First-principles data

PBEsol on HSE06 geometries predicts that the Ga_Si–As_Si complex in α-quartz SiO₂ (charge +1, spin 1/2, about C1 symmetry, nucleus: As with 4 O at 1.65 to 1.68 Å, part of the defect, 4.39 Å from the atom with the most spin) (remark: HSE06, which gave the structure, may spread the hole too far; the isotropic part lacks core polarization; in a test radical the isotropic part was over 25% off the all-electron value) has a ⁷⁵As isotropic hyperfine coupling constant a_iso of -3.50 MHz and an axial hyperfine interaction parameter b for ⁷⁵As (where A∥ = a + 2b) of 0.08 MHz.
r²SCAN ΔSCF on r²SCAN+rVV10 geometries predicts that a Ta atom (bonded to 5 Cl, and to F of the surface) of intact adsorbed TaCl5 on HfO₂ (amorphous, 6.7 surface F per nm²) (adsorbed at an areal density of 0.84/nm²) (remark: not checked against measurements; one small patch, and a learned potential made the glass; the surface is metastable, as it has a lower form; less sure, as electrons probably drifted into a level that the hole pulls down; less sure for a transition metal in a compound) has a Ta 4f7/2 binding energy shift relative to Ta bonded to 5 Cl in gas-phase TaCl₅ of -0.26 eV and a Ta 4f7/2 final-state shift (screening part only) vs. Ta bonded to 5 Cl in TaCl₅(g) of -1.24 eV.